Calculated properties

## NH$_3$* + F* -> NH$_2$* + HF* on W (110)
harmonic transition-state theory on r2SCAN+rVV10//rev-vdW-DF2 results
remark: the same calculation in rev-vdW-DF2 missed its lab check on barriers
log10 of the reverse rate constant in s⁻¹ at 300 °C, per site at unit coverages: 9.6

## the reaction CHNH2* → CHNH* + H* on Si-terminated tetragonal MoSi2(112)
harmonic transition-state theory on rev-vdW-DF2 results
remark: this method missed its lab check on barriers
log10 of the reverse rate constant in s⁻¹ at 300 °C, per site at unit coverages: 2.3

## the reaction I2* → 2 I* on Al/Sc-terminated Al3Sc(111)
harmonic transition-state theory on rev-vdW-DF2 results
remark: this method missed its lab check on barriers; no saddle, as the path falls straight to the products; a reactant or product has no intact minimum
log10 of the reverse rate constant in s⁻¹ at 300 °C, per site at unit coverages: -6.8

## dissociation of adsorbed WO$_2$F into WOF* and O* on Si-terminated t-WSi$_2$(112) (tetragonal)
harmonic transition-state theory on RPBE//rev-vdW-DF2 results
remark: the surface itself rearranges; the saddle has no imaginary mode on a rigid slab; the barrier may be too low, as DFT didn't follow the whole path
log10 of the reverse rate constant in s⁻¹ at 300 °C, per site at unit coverages: 2.9

## reaction Al(CH3CH(CH2)CH3)2(CH3)* → Al(CH3CH(CH2)CH3)(CH3)* + CH3CH(CH2)CH3* on Al-terminated Al3Ta(110)
harmonic transition-state theory on optB88-vdW//rev-vdW-DF2 results
remark: the same calculation in rev-vdW-DF2 missed its lab check on barriers; the saddle has no imaginary mode on a rigid slab; the path may not begin at the reactant's pose
log10 of the reverse rate constant in s⁻¹ at 300 °C, per site at unit coverages: 9.8
log10 γ at 300 °C, γ = reaction probability per gas-surface collision: 0.0

## reaction of adsorbed MoO$_2$I$_2$ with adsorbed Si(CH$_3$)$_3$ to form adsorbed MoO$_2$I and SiI(CH$_3$)$_3$ on Mo(110)
harmonic transition-state theory on rev-vdW-DF2 results
remark: this method missed its lab check on barriers; a bond is so stretched that an adsorbate may be little more than its pieces
log10 of the reverse rate constant in s⁻¹ at 300 °C, per site at unit coverages: 5.4

## CNH$_2$* → NH$_2$* + C* on Si-terminated NbSi$_2$(10-12)
harmonic transition-state theory on rev-vdW-DF2 results
remark: this method missed its lab check on barriers
log10 of the reverse rate constant in s⁻¹ at 300 °C, per site at unit coverages: -2.9

## bond cleavage in AlH(CH$_3$)$_2$* yielding AlH(CH$_3$)* and CH$_3$* on the Al-terminated θ-CuAl$_2$(001) facet with a pre-existing Cu adlayer of 21.9 atoms per nm², cell cross-section 1.46 nm^2
harmonic transition-state theory on RPBE//rev-vdW-DF2 results
remark: the surface itself rearranges; a bond is so stretched that an adsorbate may be little more than its pieces; the layer rearranges into a lower form than its reference; an adsorbed state may be short-lived; the layer has a lower arrangement that the search missed; counts from the reactant's rearranged layer; the top may be too high, as its layer is in a higher form than the reactant's; the layer is metastable
log10 of the reverse rate constant in s⁻¹ at 300 °C, per site at unit coverages: 10.9

## Ru(0001) surface reaction step Al(CH3)3(s) + RuCl2(CO)3(s) → Al(CH3)3Cl(s) + RuCl(CO)3(s), with (s) denoting an adsorbed surface species
harmonic transition-state theory on rev-vdW-DF2 results
remark: this method missed its lab check on barriers; a bond is so stretched that an adsorbate may be little more than its pieces; only an estimate, as no saddle converged; further bonds break past the saddle
log10 of the reverse rate constant in s⁻¹ at 300 °C, per site at unit coverages: -1.0

## step in which adsorbed RhF$_6$ and adsorbed AlI$_3$ react to give adsorbed RhF$_5$ and adsorbed AlFI$_3$ on Al/Rh-terminated RhAl(110)
harmonic transition-state theory on RPBE//rev-vdW-DF2 results
remark: an adsorbate has partly split; no saddle, as the path falls straight to the products; further bonds break past the saddle
log10 of the reverse rate constant in s⁻¹ at 300 °C, per site at unit coverages: -25.3

## SiH$_2$I$_2$(ads) → SiH$_2$I(ads) + I(ads) on Si-terminated PtSi(011) (axes b < a < c)
harmonic transition-state theory on RPBE//rev-vdW-DF2 results
log10 of the reverse rate constant in s⁻¹ at 300 °C, per site at unit coverages: -2.0
log10 γ at 300 °C, γ = reaction probability per gas-surface collision: -8.1

## breakdown of Ti(NH2)I4 already adsorbed on N/Ti-terminated TiN(100) into TiI4* and NH2*
harmonic transition-state theory on optB88-vdW//rev-vdW-DF2 results
remark: the same calculation in rev-vdW-DF2 missed its lab check on barriers; an adsorbed state has a lower form, perhaps behind a barrier; a lower minimum than the products' lies just after the saddle
log10 of the reverse rate constant in s⁻¹ at 300 °C, per site at unit coverages: 13.1

## the reaction CH4* → CH3* + H* on Co/Si-terminated CoSi(100)
harmonic transition-state theory on RPBE//rev-vdW-DF2 results
log10 of the reverse rate constant in s⁻¹ at 300 °C, per site at unit coverages: 9.3
log10 γ at 300 °C, γ = reaction probability per gas-surface collision: -9.9

## Al(CH3)3* + TiI4* -> Al(CH3)3I* + TiI3* on γ-TiAl(110) with Al termination
harmonic transition-state theory on rev-vdW-DF2 results
remark: this method missed its lab check on barriers; the saddle is only one stage's, and another may be higher; DFT didn't follow the whole path
log10 of the reverse rate constant in s⁻¹ at 300 °C, per site at unit coverages: 3.0

## splitting of chemisorbed SiHCH3 into adsorbed SiCH3 and a hydrogen adatom on Si-terminated TaSi2(10-12)
harmonic transition-state theory on optB88-vdW//rev-vdW-DF2 results
remark: the same calculation in rev-vdW-DF2 missed its lab check on barriers
log10 of the reverse rate constant in s⁻¹ at 300 °C, per site at unit coverages: 10.9

## CH$_3$NC(CH$_3$)N(ads) → CH$_3$NC(CH$_2$)N(ads) + H(ads) on Al-terminated RuAl(100)
harmonic transition-state theory on RPBE//rev-vdW-DF2 results
log10 of the reverse rate constant in s⁻¹ at 300 °C, per site at unit coverages: 0.8

## reaction Ti(N(CH3)2)2* → Ti(N(CH3)2)* + N(CH3)2* on Al-terminated Al3Ti(110)
harmonic transition-state theory on RPBE//rev-vdW-DF2 results
remark: the program warned about an electronic state
log10 of the reverse rate constant in s⁻¹ at 300 °C, per site at unit coverages: 9.0

## reaction Si3H8* + Cl* → SiH3SiH2SiH2* + HCl* on Ni/Si-terminated NiSi(010) (axes b < a < c)
harmonic transition-state theory on rev-vdW-DF2 results
remark: this method missed its lab check on barriers; a lower minimum than the products' lies just after the saddle
log10 of the reverse rate constant in s⁻¹ at 300 °C, per site at unit coverages: 10.1

## reaction C2H6* → C2H5* + H* on Si-terminated ZrSi2(021) (axes c < a < b)
harmonic transition-state theory on RPBE//rev-vdW-DF2 results
remark: the barrier may be too low, as DFT didn't follow the whole path
log10 of the reverse rate constant in s⁻¹ at 300 °C, per site at unit coverages: -3.5
log10 γ at 300 °C, γ = reaction probability per gas-surface collision: -16.6

## dissociation of adsorbed Mo(NH)Cl$_4$ into adsorbed Mo(NH)Cl$_3$ and Cl on Mo/N-terminated β-Mo$_2$N(001)
harmonic transition-state theory on optB88-vdW//rev-vdW-DF2 results
remark: the same calculation in rev-vdW-DF2 missed its lab check on barriers; the program warned about an electronic state
log10 of the reverse rate constant in s⁻¹ at 300 °C, per site at unit coverages: 4.4

## the reaction Ti(N(CH3)2)4* → Ti(N(CH3)2)3* + N(CH3)2* on Si-terminated C54-TiSi2(111) precovered with 8.8 Si per nm², 1.82 nm² cell
harmonic transition-state theory on RPBE//rev-vdW-DF2 results
remark: the surface itself rearranges; the barrier may be far too high, as the path may not begin at the reactant's lowest pose; the search may have missed a lower arrangement of the layer; DFT didn't follow the whole path
log10 of the reverse rate constant in s⁻¹ at 300 °C, per site at unit coverages: 8.8

## the reaction Si2H6* → SiH3SiH2* + H* on Ir(111) precovered with 3.1 acac per nm², 1.61 nm² cell, acac: acetylacetonate
harmonic transition-state theory on r2SCAN+rVV10//rev-vdW-DF2 results
remark: the same calculation in rev-vdW-DF2 missed its lab check on clean surfaces' barriers; the layer rearranges into a lower form than its reference; the layer rearranges into a higher form than its reference, and a lower one may exist; the layer has a lower arrangement that the search missed; the barrier may be too high, as the path starts above the reactants' lowest state; the search may have missed a lower arrangement of the layer; the saddle is mainly another motion than the bond's breaking
log10 of the reverse rate constant in s⁻¹ at 300 °C, per site at unit coverages: -7.0

## Rh(CH$_3$NC(CH$_3$)NCH$_2$)(CO)$_2$* → Rh(CO)$_2$* + CH$_3$NC(CH$_3$)NCH$_2$* on Rh(111)
harmonic transition-state theory on RPBE//rev-vdW-DF2 results
log10 of the reverse rate constant in s⁻¹ at 300 °C, per site at unit coverages: 7.7

## the reaction Al(C2H5)2(EtCp)* → Al(C2H5)(EtCp)* + C2H5* on Al/Ni-terminated NiAl(110)
harmonic transition-state theory on rev-vdW-DF2 results
remark: this method missed its lab check on barriers; the path may not begin at the reactant's pose
log10 of the reverse rate constant in s⁻¹ at 300 °C, per site at unit coverages: 9.9
log10 γ at 300 °C, γ = reaction probability per gas-surface collision: 0.0

## CH$_3$N(CH)CH$_3$* dissociation to CH$_3$N(C)CH$_3$* + H* at the (0001) surface of cobalt
harmonic transition-state theory on RPBE//rev-vdW-DF2 results
log10 of the reverse rate constant in s⁻¹ at 300 °C, per site at unit coverages: 3.2